Simulation summary

r2SCAN shifted to the HSE06 gap run on magnesium dititanate (P2_1, No. 4) finished: refractive index along the b axis at 589 nm = 2.10, n at 589 nm along the indicatrix axis 18° from the crystallographic c axis = 2.15, refractive index n at 11° from [100] (λ = 589 nm) = 2.19 [observed: MgTi2O5 (Cmcm): refractive index 2.19 (at 589 nm, middle principal value)]
r2SCAN+U+rVV10 shifted to the HSE06 gap run on NiMgCsCl6 (C2, No. 5) finished: refractive index along the b axis at 589 nm = 1.02, refractive index n at 37° from [100] (λ = 589 nm) = 1.16, n at 589 nm along the indicatrix axis 34° from the crystallographic c axis = 1.66
r2SCAN shifted to the HSE06 gap run on K2CsSbF6 (R3, No. 146) finished: real part of the refractive index at 589 nm with the electric field perpendicular to c = 1.55, refractive index at 589 nm for light polarized along c = 1.52
r2SCAN+rVV10 shifted to the HSE06 gap run on AsP3 (Cm, No. 8) finished: n(589 nm) for E ⊥ bc = 2.99, refractive index at 589 nm for light polarized along c = 3.71, refractive index along the b axis at 589 nm = 3.72
r2SCAN shifted to the HSE06 gap run on Hg2PdNpO6 (C2/m) finished: refractive index n at 13° from [100] (λ = 589 nm) = 2.54, refractive index along the b axis at 589 nm = 2.68, n at 589 nm along the indicatrix axis 35° from the crystallographic c axis = 2.87
r2SCAN shifted to the HSE06 gap run on PuGd2O6 (Immm, No. 71) finished: refractive index along the a axis at 589 nm = 3.02, refractive index along the b axis at 589 nm = 2.67, refractive index at 589 nm for light polarized along c = 3.38
r2SCAN+rVV10 shifted to the HSE06 gap run on Ba6N3HBr2 (P-3m1, No. 164) finished: real part of the refractive index at 589 nm with the electric field perpendicular to c = 2.49, refractive index at 589 nm for light polarized along c = 2.52
r2SCAN+U shifted to the HSE06 gap run on VMn2F8 (I-42m, No. 121) finished: real part of the refractive index at 589 nm with the electric field perpendicular to c = 3.05, refractive index at 589 nm for light polarized along c = 2.54
r2SCAN+U+rVV10 shifted to the HSE06 gap run on NiRbAsBr6 (P312, No. 149) finished: real part of the refractive index at 589 nm with the electric field perpendicular to c = 2.20, refractive index at 589 nm for light polarized along c = 2.10
r2SCAN+rVV10 shifted to the HSE06 gap run on C12H17N3O7 (P-1) finished: refractive index n at 44° from [100] (λ = 589 nm) = 1.49, n at 589 nm along the indicatrix axis 62° from the crystallographic c axis = 1.85, n at 589 nm along the indicatrix axis 30° from the crystallographic c axis = 2.18
r2SCAN+U shifted to the HSE06 gap run on VB4O7 (Cmcm, No. 63) finished: refractive index along the a axis at 589 nm = 1.76, refractive index along the b axis at 589 nm = 1.75, refractive index at 589 nm for light polarized along c = 1.78
r2SCAN+U shifted to the HSE06 gap run on Ni2Rb2PoO6 (C2/m, No. 12) finished: index of refraction at 589 nm for light polarized perpendicular to the ab-plane = 1.91, refractive index along the a axis at 589 nm = 2.09, refractive index along the b axis at 589 nm = 2.10
r2SCAN+U shifted to the HSE06 gap run on VGaMgO4 (Imma, No. 74) finished: refractive index along the a axis at 589 nm = 1.91, refractive index along the b axis at 589 nm = 1.95, refractive index at 589 nm for light polarized along c = 1.99
r2SCAN+U shifted to the HSE06 gap run on Cs2UCl4F2 (P-1) finished: refractive index n at 46° from [100] (λ = 589 nm) = 1.61, refractive index n at 44° from [100] (λ = 589 nm) = 1.67, refractive index for 589 nm light polarised at an angle of 56° to the b-axis = 1.68
r2SCAN shifted to the HSE06 gap run on In3KO2F6 (P-3m1, No. 164) finished: real part of the refractive index at 589 nm with the electric field perpendicular to c = 1.53, refractive index at 589 nm for light polarized along c = 1.47
r2SCAN+rVV10 shifted to the HSE06 gap run on AgSO3F (C2/m) finished: refractive index at 589 nm for light polarized nearly perpendicular to the ab plane = 1.61, refractive index n at 3° from [100] (λ = 589 nm) = 1.67, refractive index along the b axis at 589 nm = 1.67